Relaxed structures from a DFT study of Hf(NMe2)4 adsorbed on bare IrO2(110)

They can include metastable forms and reference structures, such as a clean host or a free molecule. Learned potentials proposed many of the starting structures, and made any amorphous part.

A slab (C8H24HfIr36N4O72), relaxed in r2SCAN+rVV10 with the first 36 atoms held:
145
Lattice="11.395 0 0 -4.3741 10.5221 0 0 0 33" pbc="T T F"
O 0 0 5
O 8.767 1.754 5
O 6.139 3.507 5
O 3.51 5.261 5
O 0.882 7.015 5
O -1.746 8.768 5
O 2.398 0.747 6.21
Ir 4.383 0.877 6.21
Ir 10.081 0.877 6.21
O 6.369 1.006 6.21
O -0.23 2.501 6.21
Ir 1.755 2.631 6.21
Ir 7.453 2.631 6.21
O 3.741 2.76 6.21
O 8.537 4.255 6.21
Ir -0.873 4.384 6.21
Ir 4.824 4.384 6.21
O 1.113 4.513 6.21
O 5.908 6.008 6.21
Ir 2.196 6.138 6.21
Ir 7.894 6.138 6.21
O -1.516 6.267 6.21
O 3.28 7.762 6.21
Ir -0.432 7.891 6.21
Ir 5.266 7.891 6.21
O 7.251 8.021 6.21
O 0.652 9.516 6.21
Ir -3.06 9.645 6.21
Ir 2.638 9.645 6.21
O 4.623 9.774 6.21
O 0 0 7.419
O 8.767 1.754 7.419
O 6.139 3.507 7.419
O 3.51 5.261 7.419
O 0.882 7.015 7.419
O -1.746 8.768 7.419
O 4.517 1.075 8.112
O 1.845 2.773 8.126
O -0.784 4.539 8.133
O 7.989 6.286 8.136
O 5.364 8.032 8.136
O 2.719 9.741 8.136
Ir 5.72 0.063 9.331
O 2.03 0.185 9.282
Ir 3.121 1.8 9.332
O -0.607 1.938 9.283
Ir 0.477 3.563 9.337
O 8.157 3.694 9.306
O 5.534 5.447 9.308
O 2.909 7.195 9.31
O 0.272 8.96 9.278
Ir 0.039 0.059 9.355
O 6.821 1.677 9.412
Ir 8.808 1.807 9.362
O 4.191 3.434 9.411
Ir 6.177 3.563 9.366
O 1.559 5.19 9.43
Ir -2.167 5.322 9.361
Ir 3.547 5.316 9.369
O -1.068 6.942 9.416
Ir 0.917 7.077 9.364
Ir 6.612 7.064 9.363
O 7.7 8.694 9.415
Ir -1.707 8.825 9.355
Ir 4.001 8.809 9.359
O 5.075 10.446 9.409
O 4.399 0.895 10.529
O 1.711 2.555 10.548
O -0.91 4.315 10.56
O 7.891 6.161 10.596
O 5.288 7.9 10.594
O 2.589 9.597 10.557
O 0.084 0.156 11.299
O 8.857 1.883 11.317
O 6.221 3.63 11.321
O 3.592 5.38 11.322
O 0.974 7.159 11.319
O -1.637 8.91 11.303
O -1.435 6.369 12.424
O 4.679 9.885 12.43
Ir 10.122 0.98 12.534
O 6.448 1.098 12.522
Ir 1.837 2.748 12.459
Ir 7.512 2.721 12.546
O 3.819 2.87 12.493
Ir -0.812 4.487 12.47
Ir 4.893 4.482 12.549
O 1.173 4.619 12.503
Ir 2.261 6.232 12.546
Ir -0.35 7.973 12.54
Ir 2.703 9.739 12.469
Ir -2.954 9.804 12.473
O 2.49 0.885 12.616
Ir 4.468 0.988 12.62
O -0.156 2.598 12.649
O 8.598 4.342 12.6
Ir 7.988 6.232 12.614
O 3.337 7.855 12.603
Ir 5.317 8.012 12.609
O 5.977 6.111 12.699
O 7.335 8.145 12.652
O 0.717 9.61 12.656
O 8.82 1.834 13.724
O 6.147 3.513 13.708
O 3.508 5.259 13.712
O 0.929 7.079 13.727
O -1.814 8.764 13.799
O -4.348 10.469 13.791
H 4.531 1.086 14.195
H -1.375 5.177 14.62
N 8.252 6.39 14.7
N 5.375 8.314 14.692
H 3.534 9.408 14.657
H 1.111 1.766 14.767
H -1.058 6.909 14.844
H 4.98 10.428 14.828
Hf 7.741 8.754 14.869
H 6.488 5.24 14.992
H 5.09 6.235 15.03
C -1.757 6.122 15.097
C 4.563 9.466 15.103
H 7.961 4.399 15.365
C 7.463 5.372 15.428
H 3.704 7.218 15.401
C 4.796 7.182 15.449
N 1.989 0.144 15.72
C 1.51 1.517 15.755
H 2.3 2.215 16.043
H -0.785 9.446 16.029
C -1.189 10.453 16.08
H -1.709 5.91 16.168
H 4.393 9.428 16.182
H 3.837 0.735 16.424
H 0.67 1.601 16.448
H 7.362 5.658 16.479
H 5.119 7.243 16.494
H 6.466 10.214 16.683
N 7.628 8.457 16.9
C 6.884 9.566 17.464
H -2.573 6.867 17.568
C -3.151 7.7 17.957
H 6.035 9.222 18.073
H -3.878 10.205 18.1
H -2.468 8.33 18.553
H 7.497 7.294 18.657

A slab (C8H24HfIr36N4O72), relaxed in r2SCAN+rVV10 with the first 36 atoms held:
145
Lattice="11.395 0 0 -4.3741 10.5221 0 0 0 33" pbc="T T F"
O 0 0 5
O 8.767 1.754 5
O 6.139 3.507 5
O 3.51 5.261 5
O 0.882 7.015 5
O -1.746 8.768 5
O 2.398 0.747 6.21
Ir 4.383 0.877 6.21
Ir 10.081 0.877 6.21
O 6.369 1.006 6.21
O -0.23 2.501 6.21
Ir 1.755 2.631 6.21
Ir 7.453 2.631 6.21
O 3.741 2.76 6.21
O 8.537 4.255 6.21
Ir -0.873 4.384 6.21
Ir 4.824 4.384 6.21
O 1.113 4.513 6.21
O 5.908 6.008 6.21
Ir 2.196 6.138 6.21
Ir 7.894 6.138 6.21
O -1.516 6.267 6.21
O 3.28 7.762 6.21
Ir -0.432 7.891 6.21
Ir 5.266 7.891 6.21
O 7.251 8.021 6.21
O 0.652 9.516 6.21
Ir -3.06 9.645 6.21
Ir 2.638 9.645 6.21
O 4.623 9.774 6.21
O 0 0 7.419
O 8.767 1.754 7.419
O 6.139 3.507 7.419
O 3.51 5.261 7.419
O 0.882 7.015 7.419
O -1.746 8.768 7.419
O 4.426 0.946 8.128
O 1.8 2.711 8.123
O -0.843 4.417 8.137
O 7.939 6.184 8.123
O 5.302 7.956 8.13
O 2.712 9.761 8.126
Ir 5.712 0.025 9.337
O 1.998 0.156 9.328
Ir 3.067 1.789 9.339
O -0.622 1.909 9.337
O 8.142 3.664 9.337
Ir -2.168 5.283 9.345
O 5.516 5.415 9.321
Ir 6.609 7.028 9.333
O 2.882 7.171 9.328
Ir 3.966 8.794 9.343
O 0.259 8.919 9.323
Ir 0.018 0.023 9.367
O 6.795 1.652 9.398
Ir 8.784 1.782 9.369
O 4.167 3.403 9.381
Ir 0.46 3.528 9.353
Ir 6.152 3.535 9.368
O 1.541 5.154 9.377
Ir 3.528 5.287 9.36
O -1.086 6.906 9.368
Ir 0.898 7.036 9.361
O 7.683 8.659 9.375
Ir -1.724 8.79 9.364
O 5.053 10.418 9.387
O 4.325 0.813 10.548
O 1.767 2.653 10.55
O 7.912 6.15 10.526
O -0.856 4.401 10.594
O 5.261 7.852 10.552
O 2.611 9.638 10.552
O 0.054 0.064 11.323
O 8.809 1.825 11.322
O 6.17 3.561 11.331
O 3.557 5.295 11.318
O 0.899 7.062 11.318
O -1.7 8.826 11.33
O 4.674 9.843 12.422
Ir 4.423 0.932 12.466
Ir 10.122 0.929 12.538
O 6.398 1.069 12.538
Ir 2.241 6.183 12.492
O 3.326 7.819 12.517
Ir 5.323 7.95 12.493
O 7.315 8.073 12.516
Ir 2.69 9.703 12.501
O 2.437 0.79 12.596
O -0.198 2.538 12.615
Ir 1.796 2.671 12.625
Ir 7.486 2.681 12.557
O 3.792 2.809 12.589
O 8.558 4.301 12.592
Ir -0.841 4.432 12.602
Ir 4.89 4.423 12.565
O 1.157 4.555 12.6
O 5.958 6.048 12.571
Ir 7.932 6.186 12.598
O -1.483 6.33 12.566
Ir -0.422 7.969 12.557
O 0.683 9.575 12.596
Ir -3.023 9.698 12.563
O 0.003 0.017 13.734
O 8.75 1.719 13.722
O 6.17 3.539 13.754
O 3.56 5.386 13.839
O 0.969 7.093 13.849
O -1.719 8.814 13.754
H 1.825 2.634 14.212
H 7.899 6.227 14.184
H 5.54 8.536 14.152
H 2.845 9.66 14.311
N -0.912 4.475 14.651
H -1.323 6.482 14.793
H 5.437 6.768 14.864
C 5.17 7.813 15.006
H 9.786 2.564 15.069
H 0.141 2.732 15.149
H 3.764 3.625 15.052
Hf 2.331 6.49 15.15
C -1.186 5.54 15.302
C -0.799 3.223 15.397
N 3.799 7.997 15.364
C 3.36 9.32 15.356
H 4.138 10.084 15.445
H -0.319 8.244 15.715
H 5.866 8.26 15.731
C 3.127 3.503 15.919
H 2.509 9.498 16.014
H 3.08 2.53 16.411
N 2.469 4.5 16.378
H -1.315 5.491 16.381
H -0.869 3.422 16.468
N 1.303 7.353 16.735
C 0.114 8.181 16.713
H 0.344 9.21 17.037
H -0.662 7.811 17.404
H 0.742 4.828 17.513
C 1.676 4.275 17.587
H 1.48 3.212 17.739
H 2.892 6.876 18.039
C 1.956 7.445 18.022
H 2.215 8.488 18.267
H 2.217 4.668 18.45
H 1.323 7.074 18.845

A slab (C8H24HfIr36N4O72), relaxed in r2SCAN+rVV10 with the first 36 atoms held:
145
Lattice="11.395 0 0 -4.3741 10.5221 0 0 0 33" pbc="T T F"
O 0 0 5
O 8.767 1.754 5
O 6.139 3.507 5
O 3.51 5.261 5
O 0.882 7.015 5
O -1.746 8.768 5
O 2.398 0.747 6.21
Ir 4.383 0.877 6.21
Ir 10.081 0.877 6.21
O 6.369 1.006 6.21
O -0.23 2.501 6.21
Ir 1.755 2.631 6.21
Ir 7.453 2.631 6.21
O 3.741 2.76 6.21
O 8.537 4.255 6.21
Ir -0.873 4.384 6.21
Ir 4.824 4.384 6.21
O 1.113 4.513 6.21
O 5.908 6.008 6.21
Ir 2.196 6.138 6.21
Ir 7.894 6.138 6.21
O -1.516 6.267 6.21
O 3.28 7.762 6.21
Ir -0.432 7.891 6.21
Ir 5.266 7.891 6.21
O 7.251 8.021 6.21
O 0.652 9.516 6.21
Ir -3.06 9.645 6.21
Ir 2.638 9.645 6.21
O 4.623 9.774 6.21
O 0 0 7.419
O 8.767 1.754 7.419
O 6.139 3.507 7.419
O 3.51 5.261 7.419
O 0.882 7.015 7.419
O -1.746 8.768 7.419
O 4.323 0.76 8.136
O 1.623 2.428 8.112
O -0.97 4.245 8.126
O 7.784 5.994 8.133
O 5.164 7.744 8.136
O 2.543 9.498 8.135
O 6.749 1.565 9.308
Ir 3.019 1.707 9.331
O 4.107 3.322 9.275
Ir 0.418 3.441 9.331
O 1.491 5.068 9.281
Ir 9.171 5.206 9.337
O -1.14 6.83 9.283
O 7.623 8.585 9.304
O 4.997 10.335 9.306
O 1.951 0.071 9.414
Ir 8.729 1.698 9.368
O -0.681 1.825 9.412
Ir 6.094 3.45 9.364
O 8.083 3.582 9.431
Ir 3.472 5.202 9.355
O 5.456 5.334 9.417
Ir 0.842 6.954 9.356
Ir 6.531 6.971 9.362
O 2.83 7.088 9.416
Ir -1.78 8.709 9.362
Ir 3.918 8.719 9.362
O 0.204 8.84 9.412
Ir 1.303 10.46 9.36
Ir 6.983 10.464 9.365
O 1.748 2.615 10.528
O -0.817 4.455 10.548
O 4.412 0.942 10.557
O 7.943 6.192 10.562
O 5.241 7.885 10.593
O 2.636 9.621 10.595
O 8.684 1.629 11.321
O 6.036 3.362 11.318
O 3.418 5.097 11.303
O 0.769 6.872 11.301
O -1.833 8.63 11.317
O 6.936 10.395 11.319
O 5.841 5.893 12.415
O 0.567 9.419 12.43
O 2.338 0.636 12.516
Ir 4.316 0.777 12.469
Ir 10.014 0.773 12.546
O -0.308 2.384 12.484
Ir 7.387 2.532 12.544
O 8.458 4.157 12.502
Ir -0.958 4.261 12.459
Ir 4.777 4.272 12.54
Ir 2.089 5.972 12.475
Ir 7.818 6.041 12.473
Ir -0.512 7.81 12.536
Ir -3.124 9.552 12.544
O 6.299 0.914 12.609
Ir 1.676 2.506 12.616
O 1.01 4.375 12.629
O 3.197 7.633 12.649
Ir 5.214 7.769 12.608
O 7.191 7.93 12.59
Ir 2.54 9.547 12.61
O 3.672 2.66 12.664
O -1.578 6.155 12.665
O 4.549 9.67 12.699
O 8.774 1.768 13.707
O 6.094 3.437 13.726
O -1.803 8.686 13.723
O 7.008 10.499 13.707
O 3.483 5.308 13.806
O 0.954 7.016 13.784
H 1.582 2.385 14.187
H 7.042 6.371 14.59
H 4.887 0.058 14.659
N 5.191 7.454 14.686
N 2.291 9.383 14.701
H 5.604 5.345 14.806
Hf 2.809 7.035 14.867
H 0.212 8.842 14.862
H 8.42 0.033 14.966
C 6.02 6.309 15.069
H 5.428 9.532 15.057
C 0.905 9.634 15.118
H 6.941 0.858 15.349
H -0.414 5.944 15.417
H 6.849 8.58 15.38
C 3.077 10.414 15.414
H 2.901 3.808 15.515
C 5.757 8.586 15.451
N 1.528 5.285 15.763
C 1.932 4.09 15.911
H 6.232 6.347 16.141
H 0.869 9.825 16.193
C 0.206 5.64 16.263
H 1.321 3.338 16.413
H 5.457 8.498 16.501
H 3.193 10.14 16.466
H 4.177 5.555 16.69
H -0.258 4.807 16.795
H 0.295 6.5 16.93
N 3.008 7.306 16.909
C 3.788 6.221 17.468
H 1.807 8.889 17.589
H 4.655 6.59 18.035
C 2.458 8.107 17.972
H 3.188 5.591 18.146
H 3.246 8.589 18.571
H 1.864 7.493 18.671

A slab (C8H24HfIr36N4O72), relaxed in r2SCAN+rVV10 with the first 36 atoms held:
145
Lattice="11.395 0 0 -4.3741 10.5221 0 0 0 33" pbc="T T F"
O 0 0 5
O 8.767 1.754 5
O 6.139 3.507 5
O 3.51 5.261 5
O 0.882 7.015 5
O -1.746 8.768 5
O 2.398 0.747 6.21
Ir 4.383 0.877 6.21
Ir 10.081 0.877 6.21
O 6.369 1.006 6.21
O -0.23 2.501 6.21
Ir 1.755 2.631 6.21
Ir 7.453 2.631 6.21
O 3.741 2.76 6.21
O 8.537 4.255 6.21
Ir -0.873 4.384 6.21
Ir 4.824 4.384 6.21
O 1.113 4.513 6.21
O 5.908 6.008 6.21
Ir 2.196 6.138 6.21
Ir 7.894 6.138 6.21
O -1.516 6.267 6.21
O 3.28 7.762 6.21
Ir -0.432 7.891 6.21
Ir 5.266 7.891 6.21
O 7.251 8.021 6.21
O 0.652 9.516 6.21
Ir -3.06 9.645 6.21
Ir 2.638 9.645 6.21
O 4.623 9.774 6.21
O 0 0 7.419
O 8.767 1.754 7.419
O 6.139 3.507 7.419
O 3.51 5.261 7.419
O 0.882 7.015 7.419
O -1.746 8.768 7.419
O 4.271 0.705 8.114
O 1.696 2.542 8.127
O -0.984 4.225 8.116
O 7.809 6.014 8.131
O 5.166 7.74 8.129
O 2.559 9.522 8.129
O 6.744 1.579 9.301
Ir 3.052 1.7 9.328
O 4.127 3.328 9.304
Ir 0.398 3.47 9.328
O 1.486 5.089 9.3
Ir 9.186 5.206 9.341
O -1.134 6.832 9.308
Ir 6.554 6.966 9.345
O 7.637 8.59 9.309
Ir 3.919 8.727 9.343
O 5.007 10.348 9.311
Ir 1.283 10.486 9.334
O 1.956 0.082 9.4
Ir 8.735 1.704 9.368
O -0.672 1.835 9.404
Ir 6.108 3.462 9.37
O 8.094 3.588 9.402
Ir 3.473 5.215 9.369
O 5.462 5.346 9.421
Ir 0.851 6.969 9.369
O 2.836 7.1 9.416
Ir -1.777 8.719 9.368
O 0.209 8.852 9.406
Ir 6.995 10.473 9.369
O 4.362 0.852 10.523
O 1.797 2.695 10.539
O -0.876 4.365 10.527
O 5.321 7.973 10.541
O 7.91 6.142 10.581
O 2.653 9.693 10.57
O 8.699 1.645 11.327
O 6.07 3.402 11.328
O 3.428 5.145 11.331
O 0.821 6.903 11.332
O -1.824 8.674 11.332
O 6.965 10.428 11.332
Ir 5.2 7.783 12.437
O -0.29 2.382 12.54
Ir 1.685 2.53 12.453
O 8.481 4.128 12.504
O 5.832 5.909 12.511
Ir 7.837 6.033 12.526
O 3.224 7.636 12.478
Ir -0.497 7.795 12.53
O 0.563 9.429 12.525
Ir 2.561 9.537 12.5
O 2.314 0.66 12.556
Ir 4.303 0.796 12.587
Ir 10.011 0.775 12.562
O 6.295 0.92 12.589
Ir 7.388 2.527 12.556
O 3.667 2.676 12.588
Ir -0.93 4.264 12.586
Ir 4.76 4.281 12.56
O 1.056 4.405 12.625
Ir 2.146 6.013 12.57
O -1.559 6.157 12.59
O 7.181 7.934 12.583
Ir -3.142 9.568 12.572
O 4.561 9.667 12.579
O 8.693 1.65 13.741
O 6.101 3.437 13.741
O 3.482 5.196 13.745
O 6.943 10.424 13.748
O 0.804 6.977 13.843
O -1.771 8.661 13.841
H 4.211 0.83 14.163
H -0.948 4.134 14.165
H 2.441 8.714 14.163
H 7.58 5.51 14.252
H 7.717 7.366 14.73
H 3.009 10.366 14.926
C 7.908 6.337 15.01
C 2.477 9.417 15.054
N -2.116 6.148 15.445
Hf -0.491 7.829 15.377
N 1.112 9.554 15.513
H 2.219 6.32 15.612
H -3.187 9.406 15.6
H 5.781 1.079 15.7
H 8.899 4.118 15.688
C -1.783 4.944 15.737
H 3.055 8.767 15.72
C 5.105 0.226 15.78
H 7.189 6.04 15.783
H -0.786 4.763 16.117
H 4.103 0.374 16.162
H 1.715 4.951 16.591
C 1.791 6.051 16.575
C -2.784 9.6 16.591
H 1.675 0.174 16.69
N 0.501 6.683 16.794
N -1.505 8.946 16.801
H -3.525 9.277 17.34
H 2.506 6.327 17.367
C -0.026 6.278 18.079
C -0.987 9.306 18.104
H -0.072 5.179 18.166
H -1.032 6.669 18.233
H -0.922 10.401 18.22
H 0.01 8.893 18.26
H 0.608 6.621 18.91
H -1.639 8.952 18.917

A slab (C8H24HfIr36N4O72), relaxed in r2SCAN+rVV10 with the first 36 atoms held:
145
Lattice="11.395 0 0 -4.3741 10.5221 0 0 0 33" pbc="T T F"
O 0 0 5
O 8.767 1.754 5
O 6.139 3.507 5
O 3.51 5.261 5
O 0.882 7.015 5
O -1.746 8.768 5
O 2.398 0.747 6.21
Ir 4.383 0.877 6.21
Ir 10.081 0.877 6.21
O 6.369 1.006 6.21
O -0.23 2.501 6.21
Ir 1.755 2.631 6.21
Ir 7.453 2.631 6.21
O 3.741 2.76 6.21
O 8.537 4.255 6.21
Ir -0.873 4.384 6.21
Ir 4.824 4.384 6.21
O 1.113 4.513 6.21
O 5.908 6.008 6.21
Ir 2.196 6.138 6.21
Ir 7.894 6.138 6.21
O -1.516 6.267 6.21
O 3.28 7.762 6.21
Ir -0.432 7.891 6.21
Ir 5.266 7.891 6.21
O 7.251 8.021 6.21
O 0.652 9.516 6.21
Ir -3.06 9.645 6.21
Ir 2.638 9.645 6.21
O 4.623 9.774 6.21
O 0 0 7.419
O 8.767 1.754 7.419
O 6.139 3.507 7.419
O 3.51 5.261 7.419
O 0.882 7.015 7.419
O -1.746 8.768 7.419
O 4.29 0.714 8.133
O 1.643 2.468 8.121
O -0.959 4.255 8.125
O 7.789 5.984 8.117
O 5.202 7.808 8.133
O 2.546 9.511 8.141
O 6.749 1.571 9.316
Ir 3.034 1.708 9.333
O 4.122 3.329 9.291
Ir 0.406 3.463 9.335
O 1.495 5.088 9.297
Ir 9.165 5.222 9.335
O -1.139 6.838 9.297
Ir 6.558 6.961 9.34
O 7.634 8.584 9.302
O 4.999 10.342 9.317
O 1.95 0.081 9.422
Ir 8.735 1.704 9.367
O -0.675 1.833 9.425
Ir 6.106 3.457 9.359
O 8.093 3.588 9.404
Ir 3.478 5.215 9.358
O 5.465 5.342 9.39
Ir 0.85 6.965 9.372
O 2.839 7.097 9.405
Ir -1.775 8.717 9.363
Ir 3.922 8.721 9.358
O 0.209 8.845 9.415
Ir 1.299 10.468 9.369
Ir 6.986 10.469 9.37
O 1.811 2.728 10.542
O 7.882 6.112 10.535
O 4.365 0.903 10.561
O -0.821 4.48 10.552
O 5.273 7.894 10.569
O 2.648 9.601 10.609
O 8.712 1.667 11.316
O 6.077 3.414 11.31
O 3.447 5.152 11.306
O 0.806 6.886 11.339
O -1.842 8.633 11.319
O 6.932 10.404 11.322
Ir 1.686 2.513 12.448
O 0.55 9.398 12.393
O 2.316 0.634 12.533
Ir 4.324 0.768 12.484
Ir 10.009 0.777 12.548
O 6.309 0.933 12.479
O -0.293 2.396 12.516
Ir 7.399 2.553 12.531
Ir -0.949 4.274 12.474
Ir 4.765 4.274 12.535
O 5.836 5.894 12.5
Ir 2.162 6.006 12.538
Ir -0.538 7.785 12.535
Ir 5.175 7.791 12.529
Ir -3.154 9.536 12.549
O 3.673 2.661 12.576
O 8.473 4.161 12.565
O 1.047 4.398 12.599
Ir 7.814 6.038 12.62
O 3.188 7.659 12.572
O 7.169 7.92 12.597
Ir 2.51 9.572 12.594
O 4.526 9.694 12.644
O -1.591 6.156 12.66
O 8.755 1.736 13.709
O 6.067 3.393 13.718
O 3.449 5.122 13.712
O -1.822 8.685 13.726
O 6.959 10.439 13.731
O 0.885 6.938 13.83
H 7.731 5.992 14.202
H 5.195 7.327 14.241
H 4.768 0.932 14.306
H -0.288 9.716 14.551
N 1.877 9.905 14.744
H 4.513 8.975 14.796
C 0.5 10.422 14.838
H 6.971 1.343 15.1
H -0.44 5.443 15.137
C 4.704 7.963 15.137
H 8.152 0.09 15.414
C 7.099 0.338 15.5
Hf 1.624 7.888 15.459
C -1.075 6.122 15.7
N 3.601 7.288 15.653
H 4.502 5.385 15.792
H 5.586 7.961 15.791
H 4.677 0.251 15.858
H -1.975 8.856 15.911
H -2.072 5.79 15.991
N -0.643 7.281 15.977
C 3.964 6.103 16.418
H 6.799 0.338 16.553
C -1.544 8.199 16.67
H 3.067 5.602 16.791
H -2.349 7.663 17.177
H 4.587 6.375 17.282
H -0.976 8.785 17.39
N 1.533 7.928 17.542
H 3.299 9.106 17.466
H -0.006 6.624 18.177
C 2.635 8.632 18.189
C 0.791 7.243 18.581
H 3.246 7.945 18.792
H 2.263 9.416 18.865
H 1.458 6.586 19.16
H 0.346 7.946 19.302

A slab (C8H24HfIr36N4O72), relaxed in rev-vdW-DF2 with the first 36 atoms held:
145
Lattice="11.4679 0 0 -4.4021 10.5894 0 0 0 33.2112" pbc="T T F"
O 0 0 5.032
O 8.823 1.765 5.032
O 6.178 3.529 5.032
O 3.533 5.295 5.032
O 0.888 7.06 5.032
O -1.757 8.824 5.032
O 2.413 0.752 6.25
Ir 4.411 0.883 6.25
Ir 10.146 0.883 6.25
O 6.41 1.012 6.25
O -0.232 2.517 6.25
Ir 1.766 2.648 6.25
Ir 7.501 2.648 6.25
O 3.765 2.778 6.25
O 8.592 4.282 6.25
Ir -0.879 4.412 6.25
Ir 4.855 4.412 6.25
O 1.12 4.542 6.25
O 5.946 6.046 6.25
Ir 2.21 6.177 6.25
Ir 7.944 6.177 6.25
O -1.526 6.307 6.25
O 3.301 7.812 6.25
Ir -0.435 7.941 6.25
Ir 5.3 7.941 6.25
O 7.297 8.072 6.25
O 0.656 9.577 6.25
Ir -3.08 9.707 6.25
Ir 2.655 9.707 6.25
O 4.653 9.837 6.25
O 0 0 7.466
O 8.823 1.765 7.466
O 6.178 3.529 7.466
O 3.533 5.295 7.466
O 0.888 7.06 7.466
O -1.757 8.824 7.466
O 4.297 0.679 8.205
O 1.597 2.388 8.176
O -1.03 4.193 8.191
O 7.782 5.965 8.202
O 5.139 7.715 8.209
O 2.506 9.471 8.209
O 6.773 1.546 9.348
O 4.115 3.316 9.313
O 1.481 5.073 9.317
O -1.166 6.845 9.319
O 7.651 8.612 9.343
O 5.009 10.373 9.348
Ir 3.022 1.689 9.397
Ir 8.765 1.681 9.43
Ir 0.399 3.438 9.396
Ir 6.114 3.444 9.427
Ir 3.475 5.207 9.417
Ir 9.209 5.21 9.405
Ir 0.829 6.971 9.417
Ir 6.554 6.987 9.433
Ir -1.811 8.736 9.423
Ir 3.924 8.747 9.437
Ir 1.292 10.498 9.432
Ir 7.009 10.504 9.428
O 1.943 0.042 9.503
O -0.705 1.808 9.5
O 8.115 3.576 9.524
O 5.471 5.338 9.51
O 2.828 7.102 9.508
O 0.185 8.866 9.505
O 4.444 0.957 10.627
O 1.745 2.614 10.602
O -0.828 4.478 10.616
O 8.001 6.241 10.633
O 5.265 7.915 10.678
O 2.637 9.665 10.681
O 8.708 1.595 11.397
O 6.046 3.343 11.397
O 3.409 5.086 11.379
O 0.745 6.871 11.376
O -1.876 8.64 11.393
O 6.948 10.415 11.396
O 5.856 5.883 12.52
O 0.534 9.439 12.528
O 2.321 0.596 12.607
Ir 4.307 0.738 12.556
Ir 10.044 0.73 12.63
O -0.343 2.356 12.586
Ir 7.402 2.501 12.632
O 8.486 4.139 12.612
Ir -0.995 4.241 12.554
Ir 4.776 4.255 12.626
Ir 2.069 5.963 12.559
Ir 7.844 6.029 12.562
Ir -0.548 7.812 12.619
Ir -3.178 9.564 12.628
O 6.301 0.871 12.713
Ir 1.654 2.477 12.698
O 0.984 4.355 12.726
O 3.185 7.635 12.739
Ir 5.216 7.769 12.701
O 7.206 7.926 12.696
Ir 2.52 9.56 12.704
O 3.661 2.629 12.758
O -1.619 6.145 12.763
O 4.542 9.68 12.792
O 8.794 1.725 13.8
O 6.098 3.41 13.822
O -1.848 8.693 13.815
O 7.02 10.516 13.8
O 3.469 5.295 13.895
O 0.925 7.013 13.87
H 1.562 2.35 14.283
H 7.011 6.354 14.738
N 5.164 7.461 14.796
N 2.27 9.383 14.815
H 0.47 10.567 14.779
H 5.554 5.338 14.94
Hf 2.786 7.025 14.972
H 0.187 8.816 14.979
H 4.024 10.582 15.077
C 5.981 6.307 15.205
C 0.877 9.621 15.238
H 5.414 9.552 15.15
H 6.925 0.803 15.474
H -0.466 5.887 15.489
H 6.831 8.582 15.51
C 3.05 10.425 15.53
H 2.886 3.782 15.634
C 5.73 8.599 15.561
N 1.496 5.267 15.864
C 1.908 4.069 16.027
H 6.168 6.352 16.289
H 0.842 9.805 16.323
C 0.162 5.617 16.35
H 1.296 3.316 16.542
H 5.411 8.523 16.614
H 3.175 10.148 16.589
H -0.296 4.784 16.906
H 4.169 5.48 16.878
H 0.23 6.5 17.002
N 2.993 7.246 17.039
C 3.748 6.159 17.637
H 1.78 8.855 17.675
C 2.407 8.056 18.083
H 4.597 6.535 18.244
H 3.113 5.536 18.305
H 3.183 8.526 18.723
H 1.771 7.444 18.76
